Computed values

When MgAl2GeO6 in R-3 is calculated with MACE-MPA-0 (machine-learned potential), the mean atomic volume is 10 Å³/atom.